Compound & Symmetry & System & Functional & Result \\
\hline
Ni6InSn & P-6m2 & double counting: fixed, kelvin: 600 & PBEsol+DMFT at 600 K with a fixed double counting & spectral weight on magnetic ions normalised to the total at the poorer edge of the DMFT energy gap, assigned 0 if there is no gap or a broad band sets it 0.0 % \\
rhombohedral FeTlO2 & R-3c & - & r²SCAN+U & computed smallest direct band-gap energy E$_{g}$,dir 3.04 eV \\